Calculated properties

intermetallic CoCu2In (P4mm)
functional: PBEsol
mass density: 9.476 g/cm^3
average nearest-neighbour interatomic distance: 2.518 Å
a-axis lattice constant: 3.030 Å
c: 5.743 Å
⟨d⟩ from the In site to its 14 NNs: 2.806 Å

intermetallic Ni3Ga4 (C2/m)
functional: PET-OMat-S (machine-learned potential)
min. optical phonon freq. at Γ (imag. as negative): 81.51 cm^-1

double perovskite Cs2AgInF6 (Fm-3m), +3% uniaxial strain along [001], other dimensions held
functional: PBEsol
electron effective mass m*: 0.43 m0

FePd (R-3m), no spin
functional: PBEsol
near-Fermi-level density of states (DOS, window half-width ≈ 0.4 eV): 2.039 states/eV per atom